{"compound": "monoclinic Ga1 In1 O4 Zn1", "space_group": "P2/m", "system": "vanadium replacing Ga, no cation disorder, lowest-energy defect geometry at each charge", "method": "r2SCAN", "remark": "the supercell may bias an open shell's anisotropy; not checked against measurements", "slope of the formation energy with tensile biaxial strain in the (001) plane (charge +1, Fermi level at the valence band top) [meV/%]": 75, "slope of the formation energy with tensile strain under uniaxial stress along [100] (charge +1, Fermi level at the valence band top) [meV/%]": 13}
{"compound": "monoclinic HfO2", "space_group": "P21/c", "system": "point defect V_Hf, N↑ − N↓ equivalent to 0 μB at q = -2 and 1 μB at q = -3, higher-lying local minimum at q = -2", "method": "r2SCAN", "remark": "one charge is never the lowest (negative U); one vibration describes it poorly; such values missed their lab check", "effective phonon energy (charge -2, along the -2/-3 configuration coordinate) [meV]": 38, "Huang Rhys factor (charge -3, from the geometry of charge -2)": 160, "effective phonon energy (charge -3, along the -2/-3 configuration coordinate) [meV]": 26}